Simulation summary

| Crystal | Space group | Case | Method | Remark | Work function φ [eV] |
|---|---|---|---|---|---|
| Ge7C | P3m1 | (11-20) slab, 5.7 Å thick | r²SCAN | - | 4.75 |
| RuNi | P4/mmm | (110) surface, 5.4 Å film | GGA-PBEsol | - | 4.93 |
| TiMoC | I-4m2 | (100) slab, 4.3 Å thick | GGA-PBE | - | 3.92 |
| HfZrTiN3 | Imm2 | (010) slab, 8.9 Å thick | revPBE | - | 1.93 |
| HfZr3Sn4Te16 | - | ultrathin sheet | LDA | - | 5.37 |
| Cs4NF | C2/m | (010) slab, 4.5 Å thick | GGA-PBE | doubtful | 1.81 |
| Ru2PtCoAl2 | P4mm | (110) slab, 8.2 Å thick | GGA-PBE | - | 4.82 |
| MoSTe | - | Sb replacing Te in a sheet, 14.3% Sb-doped | GGA-PBE | doubtful | 5.63 |
| TlGaSeTe | R3m | ultrathin sheet, 1-layer-thick film | PBE+D3(BJ) | doubtful | 4.74 |
| PdNiGe2 | Pmc2_1 | (010) slab, 6.0 Å thick | r²SCAN | - | 4.18 |
| TiCrH | Amm2 | (010) surface, 8.0 Å film | GGA-PBEsol | doubtful | 3.80 |
| NaHg2 | P6/mmm | (10-10) slab, 9.0 Å thick | GGA-PBE | - | 3.74 |
| InAl3 | P6_3/mmc | (0001) slab, 5.1 Å thick | AM05 | - | 4.01 |
| MoNbAs2 | P-3m1 | (10-10) slab, 8.6 Å thick | r2SCAN+SOC | - | 4.59 |
| ZrTi2N3 | Immm | (010) slab, 8.8 Å thick | GGA-PBEsol | - | 2.72 |
| RuAl2 | I4/mmm | (100) slab, 6.3 Å thick | HSE06 | - | 4.21 |
| MoReS4 | Pm | sheet, 2 layers | GGA-PBE | - | 4.45 |
| CoAs (cobalt monoarsenide) | Pnma | (010) slab, 5.1 Å thick | GGA-PBEsol | - | 4.86 |
| Y2Al2GeSi | Amm2 | (010) slab, 8.0 Å thick | GGA-PBEsol | - | 3.62 |
| W2Mo | I4/mmm | (001) slab, 18.9 Å thick | GGA-PBEsol | - | 4.21 |
| CoCu2 | I4/mmm | (001) slab, 11.0 Å thick | GGA-PBEsol | - | 4.75 |
| YRh2Si2 | I4/mmm | (100) slab, 4.0 Å thick | GGA-PBEsol | - | 4.37 |
| GaSe (gallium(II) selenide) | - | Sn replacing Ga in a sheet, 1/18 substitution | GGA-PBE | - | 4.14 |
| GaAl | R-3m | (10-10) surface, 8.3 Å film | RPBE | - | 3.85 |